HSE predicts that diffusion of beryllium-site nickel via beryllium vacancies in wurtzite BeO (space group P6$_3$mc) (path: the lowest for long-range travel within one plane, charge -2) (remark: a rival form or path lies close; the supercell may bias an open shell's anisotropy; not checked against measurements) has a lowest eigenvalue of the saddle-point elastic dipole tensor relative to the orientation-averaged ground state (positive for lattice expansion) of -5.4 eV, a middle eigenvalue of ΔP = P$_{saddle}$ − ⟨P$_{ground}$ state⟩, with ⟨ ⟩ the average over orientations (positive for lattice expansion) of -0.6 eV and a maximum eigenvalue of the elastic dipole difference P$_{saddle}$ − ⟨P$_{gs}$⟩, with ⟨ ⟩ the average over orientations (positive = expansive) of 12.3 eV.
r²SCAN gives a Ga atom (bonded to 4 O; 2.89 Å from the defect) at an O vacancy holding two H (charge +2; as one H on metal and a hydroxyl; the missing O was bonded to 2 Ga and 1 Zn; nearest metals Ga at 1.8 Å, Ga at 1.9 Å, Zn at 2.6 Å, Zn at 3.2 Å and Ga at 3.4 Å) in amorphous indium gallium zinc oxide with an atomic ratio of In:Ga:Zn = 1:3:6 (remark: such values missed their lab check; a learned potential made the glass) a gallium-71 quadrupolar coupling C_Q of 20.2 MHz and a η$_Q$ of 0.43.